1. CdSbSe2I in C2/m, (100) surface, 13.5 Å film: PBEsol γ_surf 0.3 J m-2
2. Co3PtNi2 in No. 141, (001) slab, 15.8 Å slab: SOGGA (remark: doubtful: it includes the strain energy of another functional's geometry) γ_surf 3.0 J m-2
3. Ca2Pd6Si in No. 166, (0001) slab, 10.1 Å slab: PBEsol γ_surf 1.4 J m-2
4. TlTaF6 in No. 166, (11-20) slab, 3.9 Å slab: SevenNet-0 (machine-learned potential) γ_surf 0.1 J m-2
5. PtAg5 in P4/mmm, (110) surface, 8.0 Å film: rMS-RPBEl (remark: doubtful: it includes the strain energy of another functional's geometry) γ_surf 1.0 J m-2
6. BaSr2Mg2In2 in No. 166, (11-20) slab, 7.8 Å slab: PET-MAD-S 1.6 (machine-learned potential) γ_surf 0.6 J m-2
7. V5Ru2 in No. 12, (100) slab, 9.3 Å slab: BEEF-vdW (remark: doubtful: it includes the strain energy of another functional's geometry) γ_surf 3.2 J m-2
8. TaNi in No. 129, (001) slab, 17.3 Å slab: r2SCAN+rVV10 γ_surf 3.8 J m-2
9. ordered Ta1.5Nb0.5Mo in No. 123, (110) slab, 4.5 Å slab: PBEsol γ_surf 2.8 J m-2
10. calcium iridate in No. 148, (0001) slab, 9.7 Å slab: optB88-vdW (remark: doubtful: it includes the strain energy of another functional's geometry) γ_surf 0.9 J m-2
11. Y6C2PS3 in No. 12, (010) slab, 11.3 Å slab: HSE12 (remark: doubtful: it includes the strain energy of another functional's geometry) γ_surf 1.9 J m-2
12. CaZnGe in No. 189, (10-10) slab, 11.9 Å slab: PBEsol γ_surf 1.1 J m-2
13. Ti5Mo in P-1, (110) surface, 5.3 Å film: HSE06 (remark: doubtful: it includes the strain energy of another functional's geometry) γ_surf 2.4 J m-2
14. CaMgS2 in No. 63, (001) slab, 13.7 Å slab: HSE06 γ_surf 0.3 J m-2
15. L10 CoNi in P4/mmm, (110) surface, 10.3 Å film: WC (remark: doubtful: it includes the strain energy of another functional's geometry) γ_surf 3.0 J m-2
16. germanium dioxide in No. 12, (001) slab, 19.6 Å slab: r2SCAN (remark: doubtful: the cell isn't fully relaxed) γ_surf 0.7 J m-2